Calculated properties

alpha-quartz silicon dioxide (P3221), substitutional technetium impurity at the silicon site (Tc_{Si}), charge +2, spin 1/2, about C2 symmetry, nucleus: Tc with 4 O at 1.74 to 1.75 Å, part of the defect and with the most spin / DD-PBE0 on HSE06 geometries / net spin within the atom's Voronoi cell: 0.687 electrons
gaseous TeS2, name: tellurium disulfide / CCSD(T)//ωB97X-D3(BJ) (remark: not checked against measurements) / VDE of the anion: 2.67 eV
hafnium zirconate (Pc), oxygen–oxygen defect pair (O_{i}–O_{i}), polar orthorhombic phase, Hf and Zr in alternate (001) planes, charge +1, spin 1/2, about C1 symmetry, nucleus: O with 1 O at 1.43 Å, 2 Hf at 2.08 to 2.15 Å and 1 Zr at 2.74 Å, part of the defect, 3.2 Å from the atom with the most spin / r2SCAN on HSE06 geometries (remark: this charge is never the stable one) / C_Q(¹⁷O): -16.9 MHz / net spin within the atom's Voronoi cell: 0.055 electrons
O impurity at the fcc Cu Σ9[1-10](111)/(-1-15) asymmetric tilt grain boundary, A = 1.00 nm² per solute / r²SCAN (remark: this method missed its lab check) / solute trapping energy at the most stable trap site relative to an interstitial site in bulk Cu, negative if trapped: -0.83 eV
dihafnium silicide (I4/mcm), V_Hf-V_Si divacancy / PBEsol (remark: the same calculation in r2SCAN missed its lab check on diffusion in compounds) / E_f,eff (300 °C, stoichiometric composition): 6.05 eV
β-gallia (C2/m), substitutional nitrogen impurity at the oxygen site (N_{O}), O site with 3 Ga ligands, mean bond length 1.87 Å, net spin moment 1 μB when the charge is 0 and 0 μB when it is -1, metastable geometry at charge -1 / r²SCAN (remark: this method missed its lab check) / acceptor level (0/1−) above E_v: 2.16 eV / acceptor level (0/1−) below E_c: 0.86 eV [experiment: Ga2O3 (β, C2/m): defect level above the valence band = 0.165 eV (film, for N, acceptor)]
monoclinic hafnium dioxide, nitrogen–silicon defect pair (N_{i}–Si_{Hf}), charge +1, C1 symmetry, local vibrational mode: the 3rd highest of 4, mainly a stretch of O-Si / r²SCAN (remark: its lab check passed, but had no case like this) / Δω_harm (¹⁴N → ¹⁵N at the defect N): -1.0 cm^-1 / Δω_harm (²⁸Si→³⁰Si at defect Si): -4.8 cm^-1 / Δω_harm (¹⁶O → ¹⁸O at an O site 1.64 Å from the defect Si): -25.7 cm^-1
otherwise H-passivated 4H-SiC(0001) surface with bilayer-high steps, reaction AlCl3(g) → AlCl2* + Cl* (dissociative adsorption) at two neighbouring atoms of a step's edge (bare C and bare C), cell cross-section 2.62 nm² parallel to the surface / transition-state theory on HSE06-D3(BJ)//r2SCAN+rVV10 (remark: r2SCAN+rVV10 missed its lab check on barriers; a higher saddle may lie on the way; a spin crossing wasn't calculated; the saddle covers only a later part of the step) / base-10 logarithm of the rate constant (s⁻¹) at 1100 °C, with the start of the path as the reference state: 11.6 / base-10 logarithm of the rate constant (s⁻¹) at 1350 °C, with the start of the path as the reference state: 11.8 / base-10 logarithm of the rate constant (s⁻¹) at 1600 °C, with the start of the path as the reference state: 11.9
Si-terminated (112) slab of tetragonal MoSi2 with I substituted at one Si site 2.5 Å below the surface / r2SCAN+rVV10 on rescaled rev-vdW-DF2 geometries (remark: the same calculation in rev-vdW-DF2 missed its lab check on pure metals; metastable, as a structure with a displaced host atom lies lower) / substitution energy of I for Si (I referenced to gas-phase HI minus ½ H2, Si to solid Si): 4.25 eV / energy of the impurity at this site relative to the same kind of site 4.4 Å deep (negative means more stable here): 0.11 eV
Ru(tmm)(CO) adsorbed on Al-terminated RuAl(100), tmm: trimethylenemethane / rev-vdW-DF2 (remark: this method missed its lab check) / formation energy (reference phases: Ru(s), CH4(g), H2O(g), H2(g)): 4.49 eV
gaseous PtCl2(CO), name: carbonyldichloroplatinum / ωB97M-V without VV10//ωB97X-D3(BJ) (remark: not checked against measurements) / orientationally averaged static electronic polarizability: 12.0 Å^3
gaseous Rh(OH), name: hydroxorhodium / binary-encounter-Bethe (BEB) theory on Hartree-Fock orbitals with an ωB97M-V threshold (remark: not checked against measurements; Hartree-Fock's electronic state may differ from DFT's) / Maxwell-averaged electron ionisation rate coefficient ⟨σv⟩ at T_e = 2 eV: 3.5e-16 m³/s / Maxwell-averaged electron ionisation rate coefficient ⟨σv⟩ at T_e = 3 eV: 2.4e-15 m³/s / Maxwell-averaged electron ionisation rate coefficient ⟨σv⟩ at T_e = 5 eV: 1.3e-14 m³/s / Maxwell-averaged electron ionisation rate coefficient ⟨σv⟩ at T_e = 10 eV: 6.1e-14 m³/s
decomposition of surface-bound MoF5 to surface-bound MoF4 and fluorine adatom on Mo(110) / harmonic transition-state theory on optB88-vdW//rev-vdW-DF2 (remark: the same calculation in rev-vdW-DF2 missed its lab check on barriers; it probably has a faster way to split) / log10 of the forward rate constant in s⁻¹ at 200 °C: 11.3 / log10 of the forward rate constant in s⁻¹ at 300 °C: 11.5 / log10 of the forward rate constant in s⁻¹ at 400 °C: 11.6 / log10(k_rev/s⁻¹) at 300 °C, per site at unit coverages: 5.7 / log10 of the reactive sticking coefficient at 300 °C: 0.0
Si(001) 2×1 surface without co-adsorbates, reaction SiH3* → SiH2* + H* (decomposition of an adsorbed fragment; the group's H moves to a surface Si atom that is three or more bonds from its site, and its Si atom bonds to a surface Ge atom that is bonded to its site) at the two atoms of one dimer (Si-SiH3 and Ge-H), cell cross-section 2.36 nm² parallel to the surface / r2SCAN+rVV10 (remark: this method missed its lab check on barriers; a bare dimer is flat rather than buckled in some state; a lower path may exist; a spin crossing wasn't calculated; a structure isn't fully relaxed; its electronic state is in doubt) / barrier height: 0.89 eV / reverse activation barrier E_a(rev): 0.87 eV
electron-impact cracking of GeH(OH)2 gas to GeH(OH)⁺ + OH + 2e⁻ / r2SCAN-D4//ωB97X-D3(BJ) (remark: not checked against measurements) / thermodynamic energy threshold E_thr at 0 K: 11.76 eV
amorphous InGaZnO_x (In/Ga/Zn molar ratio 3/2/1), H atom (neighbours Zn at 1.74 Å (which has 3 O), Ga at 1.76 Å (4 O); nearest O at 2.54 and 2.63 Å) at an O vacancy holding one H (charge 0; as H on metal; the missing O was bonded to 1 In, 1 Ga and 1 Zn; nearest metals Ga at 1.9 Å, In at 2.0 Å, Zn at 2.3 Å, In at 2.8 Å and Ga at 3.0 Å) / r²SCAN (remark: a learned potential made the glass; it may ionize in a larger cell; this form is never the stable one in HSE06) / integrated s spin density within the atom's PAW sphere: 0.012 electrons
AlN(0001) with 75% of the surface Al atoms terminated by OH and 25% by H2O, etch step *Al + *OH + HF(g) → *Al-F + H2O(g) (HF turning OH into H2O), simulation cell with a 1.00 nm² cross-section parallel to the surface / transition-state theory on ωB97M-V//r2SCAN+rVV10 (remark: not checked against measurements; other bonds change too; the polar slab has an unscreened field; the surface is metastable, as it has a lower form) / log10 of the rate constant (s⁻¹) from the adsorbed state at 25 °C: 2.3 / log10 of the rate constant (s⁻¹) from the adsorbed state at 250 °C: 6.5 / log10 of the rate constant (s⁻¹) from the adsorbed state at 600 °C: 8.8
bare W(110), (1,3-cyclohexadiene)(p-cymene)ruthenium adsorbed, 1.13 nm² cell / RPBE//r2SCAN+rVV10 (remark: not checked against measurements; crowded by its periodic images; the adsorbed molecule has a nearly broken bond) / E_ads of the molecule (negative = bound): -0.54 eV
palladium monosilicide (Pnma), palladium vacancy defect (Vac_{Pd}) / r2SCAN + transition-state theory with r2SCAN vibrations (remark: this method missed its lab check on diffusion in compounds; a lower path may exist) / log10(D_defect,c / cm² s⁻¹) at 300 °C: -20.6
ionization equilibrium [CrCl2(H2O)4]⁺ ⇌ H⁺ + [CrCl2(OH)(H2O)3] in aqueous media / ωB97M-V/SMD//B3LYP-D4 with 12 explicit outer waters (remark: this method missed its lab check; the method's mean absolute error on like measurements is 1.6 log units) / pKa (25 °C): 6.2 / ΔG° of reaction at 25 °C: 35.5 kJ/mol
polar Pca2₁ ZrO2 containing Co on 3.12% of cation sites together with compensating O-site vacancies on 1.56% of O sites, zero stress, single Zr31CoO63 SQS, single domain, axis 1 ∥ long axis, axis 3 ∥ P (fluorite reference) / r2SCAN+rVV10 / clamped-ion e33: 0.63 C/m² / ionic contribution to the piezoelectric coefficient e33: -2.15 C/m² / clamped-ion elastic modulus C33: 417 GPa
amorphous Al2O3 on β-Ga2O3(-201), Ga atom (bonded to 4 O at 1.77 to 2.08 Å; 5.0 Å from the defect's centre; 0.2 Å into the β-Ga2O3 from the interface) at an O vacancy with added H (charge +3; 4.6 Å into the β-Ga2O3 from the interface) in a stack / HSE06 ΔSCF (remark: atoms' shifts narrowly missed their lab check; one small model of the interface; the glass has partly ordered; includes a wider rearrangement of the stack; atoms move off their sites; the passivant doesn't stay bonded at the defect) / core-level Ga 2p binding-energy shift (relative to the mean line inside the β-Ga2O3 without the defect): 1.07 eV
polar orthorhombic (Pca21) HfO2 with Sr on 3.12% of the cation sites and compensating vacancies on 1.56% of the O sites, (111) film at +3% biaxial strain, one quasi-random Hf31SrO63 cell / PBEsol (remark: not checked against measurements) / average clamped static dielectric constant: 27.7 / out-of-plane static dielectric constant at fixed strain: 25.2 / ε_∞ (mean): 5.05 / ε_a at fixed strain (static, long axis): 22.8 / static dielectric tensor component ε_22 at constant strain: 29.5 / static k value along the polar c axis at fixed strain: 30.7
thermal ALD of Ir on Ir(111) using Ir(EtCp)(COD) and O3, doses: 10 Pa for 2 s then 100 Pa for 10 s, with 5 s purges, cod: 1,5-cyclooctadiene / a mean-field microkinetic model on optB88-vdW//rev-vdW-DF2 (worse than guessing on published processes) (remark: this model missed its lab check; the model has no sink for the precursor's carbon, so any that stays limits growth; saturation is unsure, as dense layers rebuild the surface) / lowest deposition temperature within the ALD window, scanned from 50 to 400 °C: 300 °C